Calculated properties

gaseous HNCO (name: isocyanic acid) was studied in G0W0@ωB97X-D3(BJ)//ωB97X-D3(BJ) (remark: not checked against measurements), where its E$_{B}$ of occupied level 5 (numbered from the HOMO, degenerate levels grouped) equals 20.5 eV, its E$_{B}$ of occupied level 6 (numbered from the HOMO, degenerate levels grouped) equals 29.8 eV and its E$_{B}$ of occupied level 7 (numbered from the HOMO, degenerate levels grouped) equals 34.5 eV.